Simulation summary

Formula; Space group; System; Method; Remark; Ionization energy [eV]
ordered WSe0.5Te1.5; Cm, No. 8; two-dimensional structure, 1L; MVS; doubtful; 4.9